Simulation summary

RuNb2N (P-6m2, No. 187) / r2SCAN / E_form -0.50 eV per atom
Ba2SiS4 (P21/m, No. 11) / HSE06 / E_form -1.82 eV per atom
GaAlAsN (R3m) / PET-OMat-S (machine-learned potential) / E_form -0.31 eV per atom
TiWPtAl3 (Amm2) / AM05 (remark: doubtful: it includes the strain energy of another functional's geometry) / E_form -0.47 eV per atom
Ga3AlAs2N2 (Cmm2) / HSE06 (remark: doubtful: it includes the strain energy of another functional's geometry) / E_form -0.31 eV per atom
ZnRu3SiGe (I4/mmm, No. 139) / r2SCAN / E_form -0.32 eV per atom
ScIrCoAl (F-43m) / r2SCAN-L / E_form -0.78 eV per atom
NaBr3 (P-1) / PET-OMAD-S (machine-learned potential) / E_form -0.92 eV per atom
D022-Ga3Ti / rev-vdW-DF2 (remark: doubtful: it includes the strain energy of another functional's geometry) / E_form -0.36 eV per atom
cubic Ti2C / PET-MAD-S 1.6 (machine-learned potential) / E_form -0.80 eV per atom
ordered CdS0.5Se0.5 (Pmn21, No. 31) / r2SCAN / E_form -0.79 eV per atom
AlIn3PAsSb2 (Cm) / MACE-MPA-0 (machine-learned potential) / E_form -0.16 eV per atom
VPd2Ag (P4/mmm) / r2SCAN / E_form -0.18 eV per atom
AlBa2SbO6 (Fm-3m, No. 225) / r2SCAN / E_form -2.70 eV per atom
Ti3CN2 (Cm, No. 8) / PET-OMAD-S (machine-learned potential) / E_form -1.13 eV per atom
CsZn4P3 (P4/mmm) / r2SCAN / E_form -0.41 eV per atom